Calculated properties

EuAuSi (space group P-6m2) by r²SCAN -> mass per unit volume 9.07 g cm⁻³, E_hull (compound itself excluded from the hull) 23 meV/atom, atomization energy per atom 4.18 eV per atom, density of states at the Fermi energy 1.08 per eV per atom
ZrTi5Be2N2 (space group Amm2) by r²SCAN -> mass per unit volume 4.76 g cm⁻³, E_hull (compound itself excluded from the hull) 18 meV/atom, atomization energy per atom 5.56 eV per atom, density of states at the Fermi energy 0.75 per eV per atom
KRuWO6 (space group Ima2) by r2SCAN+U -> mass per unit volume 5.23 g cm⁻³, E_hull (compound itself excluded from the hull) 17 meV/atom
cobalt tetrafluoride (CoF4) (space group C2/c) by r2SCAN+U -> mass per unit volume 3.89 g cm⁻³, E_hull (compound itself excluded from the hull) 33 meV/atom
byströmite (magnesium antimonate) by r²SCAN -> mass per unit volume 5.99 g cm⁻³, E_hull (compound itself excluded from the hull) -139 meV/atom, atomization energy per atom 4.60 eV per atom; vs experimental value: density = 5.7 g/cm³ (bystromite, natural mineral)
Gd3SbO3 (space group C2/m) by r²SCAN -> mass per unit volume 7.88 g cm⁻³, E_hull (compound itself excluded from the hull) 14 meV/atom, atomization energy per atom 6.33 eV per atom
Sr5Tl3 (space group I4/mcm) by r²SCAN -> mass per unit volume 5.55 g cm⁻³, density of states at the Fermi energy 0.91 per eV per atom
Ca2CrF6 (space group Cmmm) by PBE -> mass per unit volume 3.20 g cm⁻³, E_hull (compound itself excluded from the hull) 64 meV/atom, atomization energy per atom 5.00 eV per atom